r2SCAN meta-GGA predicts that AlSc6N7 (No. 71) ((001) plane strained biaxially by -1.6%) has an energy relative to the unstrained cell of 9.146 meV/atom and a mean in-plane stress, positive in tension of -8.554 GPa.

HSE06 hybrid DFT gives SrCaAu2Zn (Imm2) (remark: without LO-TO splitting) a top optical phonon of 157 cm-1.

GGA-PBEsol gives PbRaTeO6 (No. 149) a lowest optical phonon at the zone centre (negative if imaginary) of 73.56 cm⁻¹, a mean electronic relative permittivity of 3.950, a long-wavelength refractive index (mean over directions) of 1.987 and a birefringence (extraordinary less ordinary index) of -0.248.

rigid-ion Morse (force field) gives ZrGeO4 (I41/a) (-1.6% biaxial strain in the (100) plane) a lowest optical phonon at the zone centre (negative if imaginary) of 172.8 cm⁻¹.